(1 1 1) alpha-dilithium oxide surface, 10.7 Å slab | GGA-PBEsol | E_vac − E_VBM 4.0 eV
2H-carborundum | DFT-LDA | unit-cell edge length a 3.056 Å | cell length c 5.015 Å | crystallographic density D_x 3.284 g/cm^3 | average nearest-neighbor distance 1.871 Å | shortest distance between non-H atoms 1.871 Å; vs observed: a = 3.08 Å (2H, approximate value), density 3.2 g/cm³ (2H wurtzite, single crystal, X-ray density, X-ray diffraction)
Ta2O5 (ditantalum pentoxide) (space group C2/m, No. 12), (0 0 1) slab, 13.8 Å slab | GGA-PBE | electron affinity (EA) 4.2 eV; vs observed: Ta2O5 (phase not stated): electron affinity 3.3 eV
ScAlPAs (space group Pmn21), (100) surface, 6.1 Å film | GGA-PBEsol | E_vac − E_VBM 4.8 eV
ordered In0.5Ga0.5Se (space group P-3m1, No. 164), ultrathin sheet, 3-layer slab | PBE+D3(BJ) | hole effective mass m_h* harmonically averaged over directions 1.601 m0
HfZrSi2O8 (space group I-4m2, No. 119), neutral silicon vacancy (site 2 of 2), 36-atom cell, μ_i = μ_i(pure element) | PW91 (remark: doubtful: it includes the strain energy of another functional's geometry) | energy of formation 14.2 eV
(11-20) GaAlO3 surface (space group R3c, No. 161), 9.8 Å slab | DFT-LDA (remark: doubtful: it includes the strain energy of another functional's geometry) | γ_surf 2.2 J/m^2
KLaRu2O6 (space group Amm2), Ta substituting for Ru, 1 in 6 | GGA-PBE (remark: doubtful) | total spin moment m_s of the cell 0.009 μ_B | max. atomic spin moment m_s 0.006 μ_B
Zr3Te2S (space group R32, No. 155) | GGA-PBE | unit-cell edge length a 6.402 Å | cell length c 11.27 Å | crystallographic density D_x 6.983 g/cm^3 | average nearest-neighbor distance 2.816 Å | separation of the closest pair of atoms 2.795 Å
ordered Si0.5Ge0.5 (space group P1, No. 1), neutral silicon antisite on the germanium site (site 1 of 5), supercell of 30 atoms, under silicon-rich conditions | r²SCAN (remark: doubtful: it includes the strain energy of another functional's geometry) | energy of formation 0.0 eV
fergusonite lanthanum orthoniobate, barium atom occupying a lanthanum lattice site, sublattice concentration 1/4 | r²SCAN | total spin moment m_s of the cell 0.999 μ_B | max. atomic spin moment m_s 0.092 μ_B
MnGaGe (space group P4/nmm, No. 129), titanium atom occupying a manganese lattice site, 12.5% Ti doping | GGA-PBE | density of states within about 0.4 eV of the Fermi energy 0.462 states/eV per atom | electron spin polarization in an energy window around E_F 6.80 % | total spin moment m_s of the cell 15.04 μ_B | max. atomic spin moment m_s 2.276 μ_B